Within HSE, SnMo2CGe2 (space group #119) is found to have an average volume per atom of 19.1 Å3/atom.